| formula | symmetry | system | functional | remark | result |
|---|---|---|---|---|---|
| Rh2YSr | No. 59 | - | PBEsol | - | calculated band-gap energy 0.00 eV |
| SmCo2RuB2 | Cmmm | (201) surface | r2SCAN | - | surface formation energy 2.17 J m⁻² |
| OsSeS | No. 198 | - | r2SCAN | - | B0 188 GPa |
| LuBi11W4Te4O42 | P1 | - | r2SCAN+U | - | first-step weight loss due to O2 release 0.6 % |
| OsRe3ZrY | No. 186 | - | r2SCAN | - | volume per atom 17.8 Å³/atom |
| ZnCu2Pt6 | No. 162 | - | r2SCAN | - | volume per atom 14.3 Å³/atom |
| In2BeMg3Li2Te8 | No. 1 | - | r2SCAN+rVV10 | - | E_f -0.80 eV/atom |
| Ca2Sc2O5 | Pnma | interstitial H | derived from the study of a defect (r2SCAN, against HSE06's band edges), and from the study of self-trapping (r2SCAN, with the carrier's self-interaction removed) | - | ΔE for replacing h⁺ with H⁺ -1.04 eV |
| lead(II) iodide (PbI2) | No. 194 | (0001) slab | r2SCAN+rVV10 | - | ionisation energy 6.62 eV |
| (10-13)-oriented AlZrPt2 surface | No. 194 | - | PBEsol | - | surface formation energy 2.04 J m⁻² |
| Ba2ZnO2F2 | Cmce | (100) surface | HSE06, with the vacuum from r2SCAN | - | HSE06 ionisation potential (IP) for the lowest-energy facet 3.01 eV; EA (HSE06) -0.06 eV |
| Co4Mn2Y3 | No. 141 | - | r2SCAN | - | volume per atom 16.4 Å³/atom |
| AlCd2AgS4 | No. 121 | - | r2SCAN | - | ρ 4.35 g/cm3; energy relative to the most stable decomposition products 0 meV/atom; cohesion energy 3.41 eV/atom |
| MgAgPS4 | No. 82 | - | r2SCAN+rVV10 | - | total magnetic moment per atom 0.00 μB/atom |
| CsTi2As2O | I4/mcm | - | r2SCAN | - | ρ 4.86 g/cm3; energy relative to the most stable decomposition products -10 meV/atom; cohesion energy 4.66 eV/atom; D(EF) 0.43 per eV per atom |
| Ga2TeSe | R3m | (0001) surface | r2SCAN+rVV10 | - | surface formation energy 0.13 J m⁻² |
| (11-1)-oriented Tb2KI7 surface | No. 12 | against: Si | HSE06, as a correction to r2SCAN+rVV10 | about 0.8 eV less on a face of like energy; 4f levels left out | ionization energy I from DFT-HSE06 6.12 eV; EA (HSE06) 3.23 eV |
| Mg3In2Si3O12 | Ia-3d | - | r2SCAN | - | total magnetic moment per atom 0.00 μB/atom |
| Sn2InCuPt2Zr3 | No. 44 | neutral copper vacancy | r2SCAN | - | vacancy-induced change in total magnetic moment 0.95 μ_B |
| half-Heusler ZnNiSb | - | - | r2SCAN | - | ρ 8.03 g/cm3; energy relative to the most stable decomposition products -28 meV/atom; cohesion energy 3.13 eV/atom; D(EF) 0.36 per eV per atom |
| VBO4 | Pnma | - | r2SCAN+rVV10 | - | total magnetic moment per atom 0.00 μB/atom |
| K3Cs3Ge4O | No. 186 | - | HSE06 | - | volume per atom 35.3 Å³/atom |
| CuV2O6 | P21/c | ion: O, by: vacancy, directions: 1 | r2SCAN (on a learned potential's structures, which DFT didn't relax again where its forces were small, with any size correction from that potential's own relaxations) | here with no correction for the supercell's size | migration energy for vacancy-mediated O diffusion along the most favorable pathway 0.07 eV |
| (100)-oriented CoTe3 surface | No. 204 | - | r2SCAN+rVV10 | - | work function φ 4.87 eV |